1. ordered SnPtS3.5Te0.5 (Cm, monoclinic): r²SCAN hole mass (harmonic mean over directions) 0.420 m_e